## interstitial H near the interface of amorphous Al2O3 on SnO(001), on the a-Al2O3 side, 4.9 Å from interface 2, bonds: 1 O at charge +1, 2 Al at charge -1
TASK results
remark: one site in one model; shallow levels aren't counted; its depth differs with its charge
stable charge state across the SnO band gap: -1 e